First-principles data

[transition-state theory on rev-vdW-DF2//r²SCAN+rVV10] bare (100) face of TiN, reaction triazole → C2H2N3* + H* (by N-H scission, with the H going to the surface's N; triazole = 1,2,4-triazole), A = 1.16 nm², P = 10 Pa (remark: this method missed its lab check on sticking probabilities; the product can fall back, so it assumes a further step that takes 1 s): lg(r_net / s⁻¹) per site, competing pathways excluded, T = 150 °C = 0.1, lg(r_net / s⁻¹) per site, competing pathways excluded, T = 250 °C = -2.4, lg(r_net / s⁻¹) per site, competing pathways excluded, T = 350 °C = -4.1, lg(r_net / s⁻¹) per site, competing pathways excluded, T = 450 °C = -5.3
[transition-state theory on optB88-vdW//r²SCAN+rVV10] clean Ru(0001), reaction Ru(dmbd)(CO)3 → C9H9O3Ru* + H* (by C-H scission; Ru(dmbd)(CO)3 = tricarbonyl(2,3-dimethylbutadiene)ruthenium) at a full inhibitor layer of acetic acid (bound by AcOH → C2H3O2* + ½ H2; 7.6 per nm²), less one molecule per cell,, A = 1.57 nm², P = 10 Pa (remark: not checked against measurements; a product has no bond to the surface, and might desorb; assumes that the H is carried off; with estimated vibrations): lg(r_net / s⁻¹) per site, competing pathways excluded, T = 150 °C = -21.5, lg(r_net / s⁻¹) per site, competing pathways excluded, T = 250 °C = -17.9, lg(r_net / s⁻¹) per site, competing pathways excluded, T = 350 °C = -15.5